Simulation summary

Formula & System & Functional & Remark & Result \\
\hline
hydroxylated MgO(111) (13.1 bridging OH/nm²) & C atom (in C2F3O2; bonded to 2 O and C) of the adsorbed product of the step OH* + CF3COOH → O2CCF3* + H2O, at a coverage of 1.09/nm² & r²SCAN+rVV10 & the product may have lower forms & minimum C–O bond length 1.22 Å; max. C-O bond distance 1.28 Å; length of the C–C bond 1.57 Å; vertical distance above the highest heavy atom of the adsorbate-free surface 1.6 Å \\
clean (100)-oriented TiN surface & C atom (bonded to 2 O and C, and to N of the surface) of intact adsorbed tBuCOOH, at a coverage of 0.86/nm² & r²SCAN+rVV10 & at best metastable, as a reacted form is lower & minimum C–O bond length 1.34 Å; max. C-O bond distance 1.56 Å; length of the C–C bond 1.55 Å; bond length between adsorbate C and surface N 1.48 Å; vertical distance above the highest heavy atom of the adsorbate-free surface 1.8 Å \\
hydroxyl-covered monoclinic HfO₂(-111) with OH densities of 2.3 nm⁻² (terminal) and 2.3 nm⁻² (bridging) & C atom (in CO2; bonded to 2 O, and to O of the surface) of reacted CO2 (turned into CHO3 (with OH from the slab, on Hf)), at a coverage of 0.76/nm² & r²SCAN+rVV10 & other products may be lower & minimum C–O bond length 1.25 Å; max. C-O bond distance 1.27 Å; bond length between adsorbate C and surface O 1.34 Å; vertical distance above the highest heavy atom of the adsorbate-free surface 0.7 Å \\
hydroxylated α-cristobalite SiO₂(101) (single silanols, 4.9 OH/nm²) & C atom (in a molecule with no bond to the surface; bonded to 2 O and C) of intact adsorbed EtCOOH, at a coverage of 0.61/nm² & r²SCAN+rVV10 & - & minimum C–O bond length 1.23 Å; max. C-O bond distance 1.32 Å; length of the C–C bond 1.50 Å; vertical distance above the highest heavy atom of the adsorbate-free surface 1.4 Å \\